Computed values

Crystal, Case, Theory, Remark, Initial-state Ga 1s binding-energy shift (relative to its element's mean in the defect-free film) [eV], Initial-state Ga 1s binding-energy shift (relative to the same atom without the defect) [eV]
non-crystalline InGaZnO4, "Ga atom (bonded to 4 O; 3.75 Å from the defect) at an O vacancy (charge +2; the missing O was bonded to 2 In, 1 Ga and 1 Zn; nearest metals Zn at 2.5 Å, In at 2.5 Å, Ga at 2.7 Å, In at 2.8 Å and Zn at 3.1 Å)", r2SCAN meta-GGA, "not checked against measurements; a learned potential made the glass; without the cell's charged background, about 0.2 eV higher per unit of positive charge; with the core hole its sign may differ", 0.03, 0.09
non-crystalline Ga2O3, "Ga atom (bonded to 4 O; 3.92 Å from the defect) at an O vacancy (charge 0; the missing O was bonded to 4 Ga; nearest metals Ga at 1.5 Å, Ga at 1.8 Å, Ga at 2.3 Å, Ga at 2.3 Å and Ga at 3.4 Å)", r2SCAN meta-GGA, not checked against measurements; a learned potential made the glass; with the core hole its sign may differ, 0.02, -0.24